{"formula": "ZnInGaO4", "sg": "R3m", "case": "Gd on In's site, ordered model, neutral, 1e20 defects/cm³, averaged over directions", "xc": "PBEsol (partly with r2SCAN force constants) + T-matrix and Boltzmann transport", "remark": "the same calculation in r2SCAN missed its lab check; the real, disordered material conducts heat much less well", "lattice thermal conductivity at 200 K [W/(m K)]": 34.6, "lattice thermal conductivity at 400 K [W/(m K)]": 14.8, "lattice thermal conductivity at 600 K [W/(m K)]": 9.52}